First-principles data

Compound  Symmetry  System  Functional  Remark  net magnetic moment of the simulation cell (spin only) [μ_B]  max. atomic spin moment m<sub>s</sub> [μ_B]
Sn<sub>2</sub>MgO<sub>3</sub>  Pmmn  neutral O vacancy (2-fold site), simulation box of 24 atoms  LDA  -  0.000  0.000
nickel orthosilicate  Fd-3m  Re substitutional on Si, substituted fraction x = 1/8  r²SCAN  doubtful  29  1.683